Formula & Space group & Functional & Result & experimental value \\
\hline
SrTeS3 & Pnma & r2SCAN+rVV10 & electron density-of-states effective mass 2.2 m_0; Nc at 300 K 8.3e+19 cm⁻³; energy separation between the two lowest conduction bands 0.00 eV; hole effective mass mh* 0.83 m_0; valence band DOS mass 1.6 m_0; effective DOS Nv (T = 300 K) 5e+19 cm⁻³ & - \\
LiP4N7 & C2/c & r2SCAN & electron density-of-states effective mass 1.3 m_0; Nc at 300 K 3.7e+19 cm⁻³; energy separation between the two lowest conduction bands 0.58 eV; hole effective mass mh* 1.5 m_0; valence band DOS mass 7.0 m_0; effective DOS Nv (T = 300 K) 4.7e+20 cm⁻³ & - \\
KSmIn2I6 & R3 & r2SCAN+rVV10 & electron density-of-states effective mass 4.6 m_0; Nc at 300 K 2.4e+20 cm⁻³; energy separation between the two lowest conduction bands 0.00 eV; hole effective mass mh* 1.1 m_0; valence band DOS mass 1.0 m_0; effective DOS Nv (T = 300 K) 2.6e+19 cm⁻³ & - \\
C13H16AgBrN2 & P-1 & r2SCAN+rVV10 & electron density-of-states effective mass 10 m_0; Nc at 300 K 8.1e+20 cm⁻³; energy separation between the two lowest conduction bands 0.01 eV; hole effective mass mh* 12 m_0; valence band DOS mass 7.3 m_0; effective DOS Nv (T = 300 K) 5e+20 cm⁻³ & - \\
C2H6KO6P & P2_1/c & r2SCAN+rVV10 & electron density-of-states effective mass 13 m_0; Nc at 300 K 1.1e+21 cm⁻³; energy separation between the two lowest conduction bands 0.00 eV; hole effective mass mh* 19 m_0; valence band DOS mass 14 m_0; effective DOS Nv (T = 300 K) 1.3e+21 cm⁻³ & - \\
Rb2NaIrBr6 & P-3m1 & r2SCAN+rVV10 & electron density-of-states effective mass 3.0 m_0; Nc at 300 K 1.3e+20 cm⁻³; energy separation between the two lowest conduction bands 0.49 eV; hole effective mass mh* 3.6 m_0; valence band DOS mass 6.1 m_0; effective DOS Nv (T = 300 K) 3.8e+20 cm⁻³ & - \\
Cu3VTe2Se2 & Cmm2 & r2SCAN & electron density-of-states effective mass 2.6 m_0; Nc at 300 K 1.1e+20 cm⁻³; energy separation between the two lowest conduction bands 0.02 eV; hole effective mass mh* 0.53 m_0; valence band DOS mass 0.53 m_0; effective DOS Nv (T = 300 K) 9.6e+18 cm⁻³ & - \\
Cs2UO4 & I4/mmm & r2SCAN & electron density-of-states effective mass 49 m_0; Nc at 300 K 8.7e+21 cm⁻³; energy separation between the two lowest conduction bands 0.07 eV; hole effective mass mh* 2.0 m_0; valence band DOS mass 2.1 m_0; effective DOS Nv (T = 300 K) 7.7e+19 cm⁻³ & - \\
BaCu2(PO4)2·H2O & P2_12_12_1 & r2SCAN & electron density-of-states effective mass 8.8 m_0; Nc at 300 K 6.5e+20 cm⁻³; gap to the next-higher conduction band in the same spin channel 0.00 eV; hole effective mass mh* 42 m_0; valence band DOS mass 13 m_0; effective DOS Nv (T = 300 K) 1.1e+21 cm⁻³ & - \\
Ba2YGaS5 & P-1 & r2SCAN+rVV10 & electron density-of-states effective mass 0.65 m_0; Nc at 300 K 1.3e+19 cm⁻³; energy separation between the two lowest conduction bands 0.91 eV; hole effective mass mh* 0.99 m_0; valence band DOS mass 1.3 m_0; effective DOS Nv (T = 300 K) 3.7e+19 cm⁻³ & - \\
InRuSbO6 & P4_2nm & r2SCAN & electron density-of-states effective mass 9.5 m_0; Nc at 300 K 7.3e+20 cm⁻³; gap to the next-higher conduction band in the same spin channel 0.00 eV; hole effective mass mh* 2.8 m_0; valence band DOS mass 7.5 m_0; effective DOS Nv (T = 300 K) 5.2e+20 cm⁻³ & - \\
Bi2Te3 & R3m & r2SCAN+rVV10 & electron density-of-states effective mass 0.14 m_0; Nc at 300 K 1.3e+18 cm⁻³; energy separation between the two lowest conduction bands 0.63 eV; hole effective mass mh* 0.27 m_0; valence band DOS mass 0.25 m_0; effective DOS Nv (T = 300 K) 3.1e+18 cm⁻³ & Bi2Te3 (R-3m): hole mass = 0.2 m_e (300 K) \\
Y3InO6 & Cmc2_1 & r2SCAN & electron density-of-states effective mass 0.50 m_0; Nc at 300 K 8.8e+18 cm⁻³; energy separation between the two lowest conduction bands 1.68 eV; hole effective mass mh* 2.9 m_0; valence band DOS mass 7.9 m_0; effective DOS Nv (T = 300 K) 5.6e+20 cm⁻³ & - \\
K3Lu(PO4)2 & P2_1/m & r2SCAN & electron density-of-states effective mass 0.51 m_0; Nc at 300 K 9.1e+18 cm⁻³; energy separation between the two lowest conduction bands 0.64 eV; hole effective mass mh* 10 m_0; valence band DOS mass 16 m_0; effective DOS Nv (T = 300 K) 1.6e+21 cm⁻³ & - \\
Rb2LiFeCl6 & Fm-3m & r2SCAN+U & electron density-of-states effective mass 8.9 m_0; Nc at 300 K 6.7e+20 cm⁻³; gap to the next-higher conduction band in the same spin channel 0.00 eV; hole effective mass mh* 1.9 m_0; valence band DOS mass 3.6 m_0; effective DOS Nv (T = 300 K) 1.7e+20 cm⁻³ & - \\
C6H20CuN4O6 & P-1 & r2SCAN+rVV10 & electron density-of-states effective mass 12 m_0; Nc at 300 K 1e+21 cm⁻³; gap to the next-higher conduction band in the same spin channel 1.01 eV; opposite-spin CB edge relative to the overall CB minimum 1.04 eV; valence band DOS mass 16 m_0; effective DOS Nv (T = 300 K) 1.6e+21 cm⁻³ & - \\